- TaTe2H in R3m: DFT (LDA) elastic constant C33 43.15 GPa, elastic constant C44 17.10 GPa, Poisson's ratio (Hill average) 0.208
- BeZn3SeTe2S in Pmm2: PET-MAD-S 1.6+D3(BJ) (machine-learned potential) bulk modulus 61 GPa
- Sc2AlN3 in Immm: DFT-PBEsol longest distance from N to its first shell of neighbours 2.229 Å
- bismuth niobate in C2/c, -1% (001) biaxial strain: DFT-r2SCAN lowest optical phonon at the zone centre (negative if imaginary) 74.11 cm⁻¹